underdense amorphous InGaZnO4 of density 4.75 g/cm³, metal with a share of the trapped electrons at interstitial H (charge -1; with two electrons trapped on metals) / r²SCAN (remark: such values missed their lab check, which had only other elements; a learned potential made the glass; some sites may ionize in a larger cell; some sites include a lasting rearrangement of the glass; most sites are probably less stable than at charge +1) / ¹¹⁵In C_Q magnitude (mean of the 6 sites with 4 O neighbors) 278 MHz / ¹¹⁵In C_Q magnitude (mean of the 3 sites with 5 O neighbors) 234 MHz
(Mg, Nb) co-doped monoclinic ZrO2 (P21/c) with 3.12% Mg and 6.25% Nb on the cation sites, relaxed lattice parameters and positions (zero stress), one Zr29Nb2MgO64 SQS, no configurational averaging / r²SCAN (remark: not checked against measurements) / short lattice constant of the pseudocubic cell 5.137 Å / second-longest pseudocubic lattice parameter 5.207 Å / longest pseudocubic lattice constant 5.323 Å
an O vacancy with added 2 H near the interface of amorphous HfO2 on amorphous InGaZnO4, 6.3 Å into the amorphous InGaZnO4 from interface 1 / r²SCAN (remark: one site in one model; shallow levels aren't counted; the passivant doesn't stay bonded at the defect; a nearby site is lower; a lower state of another sort isn't counted; includes a wider rearrangement of the stack) / only stable charge state within the gap of amorphous InGaZnO4 4 e
CC(O)O adsorbate on Ir(111) / rev-vdW-DF2 / net atoms-in-molecules (AIM) charge of the adsorbate -0.77 e / adsorption-induced work function shift Δφ for a surface area of 1.03 nm² per adsorbate 0.80 eV / wavenumber of the stiffest harmonic adsorbate mode 1735 cm⁻¹